DFT results

## orthorhombic YB$_{2}$ (Cmcm)
r²SCAN results
crystal density: 4.364 g/cc
mean distance to the closest neighbouring atom: 1.926 Å
a: 5.262 Å
cell parameter along the b axis: 5.317 Å
c: 6.013 Å
average first-shell bond length around the B site: 1.614 Å
lab value: YB2 (AlB2 type, P6/mmm): density = 5.07 g/cm³ (calculated from lattice constants, X-ray density)

## rhombohedral Zn$_{6}$PbS$_{6}$Se (R3m)
Hartree-Fock results
mean atomic volume: 24.2 Å^3/atom

## Ruddlesden-Popper Sr$_{3}$Fe$_{2}$O$_{6}$
MS0 results
remark: not the ground state
density of states within about 0.4 eV of the Fermi energy: 0.223 states/eV per atom
spin polarization near the Fermi level: -32.87 %
largest atomic spin magnetic moment: 2.715 μ_B

## Ca2NiPt3 (R-3m)
PET-OMat-S (machine-learned potential) results
remark: without LO-TO splitting
maximum zone-center phonon frequency (no LO-TO splitting): 239 cm-1

## rhombohedral Cs$_{2}$Pb$_{2}$O$_{3}$ (R$\bar{3}$m)
MACE-MPA-0 (machine-learned potential) results
formation energy: -1.33 eV per atom

## monoclinic InGa$_{3}$P$_{2}$Sb$_{2}$ (C2)
r²SCAN results
formation energy: -0.32 eV per atom

## rhombohedral MgZnSc$_{4}$O$_{8}$ (R3m)
r²SCAN results
formation energy: -3.37 eV per atom

## orthorhombic YIrZn (Cmcm)
WC results
remark: doubtful: it includes the strain energy of another functional's geometry
formation energy: -0.67 eV per atom

## tetragonal Fe$_{3}$Ni$_{4}$Ge (P4/mmm), at 8 GPa
PBEsol+SOC results
magnetic moment per atom: 1.17 Bohr magnetons per atom

## stannite-type Ag$_{2}$ZnSnS$_{4}$, +0.5% biaxial strain in the (001) plane
WC results
E$_{strain}$: 0.184 meV/atom
average of the two in-plane principal stresses (tension taken as positive): 0.262 GPa

## rhombohedral BeZn$_{3}$SeTe$_{3}$ (R3m)
r²SCAN results
formation energy: -0.55 eV per atom

## Ba2LiAuO4 (P4/mmm)
CAM-B3LYP results
calculated energy gap: 5.50 eV

## rhombohedral CoNi$_{3}$ (R$\bar{3}$m), +0.8% biaxial strain in the (0001) plane
PBEsol results
mean atomic volume: 10.5 Å^3/atom

## cubic CaMg$_{3}$Te$_{4}$ (Pm$\bar{3}$m)
r²SCAN results
mean atomic volume: 28.1 Å^3/atom

## orthorhombic Y$_{2}$Te$_{3}$ (Fddd)
LDA results
calculated minimum direct band gap: 0.526 eV

## Y4P3Sb (Cmmm)
PBEsol results
formation energy: -1.52 eV per atom